DFT results

Within r²SCAN+rVV10, trigonal Ge2Se3 [P-31m] (no spin) is found to have a cell volume per atom of 27.6 A^3/atom. Within r²SCAN+rVV10, monoclinic Ga3S4 [C2/m] is found to have a cell volume per atom of 23.4 A^3/atom. Within r²SCAN+rVV10, rhombohedral Cu3Ga2P4 [R-3m] is found to have a cell volume per atom of 16.9 A^3/atom. Within r²SCAN+rVV10, orthorhombic Cu4AlP2 [Pmm2] is found to have a cell volume per atom of 13.2 A^3/atom. monoclinic Bi2Nb4O13 [C2] was studied in r²SCAN+rVV10, where its cell volume per atom equals 13.7 A^3/atom. Within r²SCAN+U, orthorhombic NiCoScF7 [P2_12_12] is found to have a cell volume per atom of 12.2 A^3/atom. Within r2SCAN, orthorhombic Nb2Cr4C3 [Amm2] is found to have a cell volume per atom of 12.3 A^3/atom. monoclinic CaHfO [Cm] was studied in r2SCAN, where its cell volume per atom equals 17.1 A^3/atom.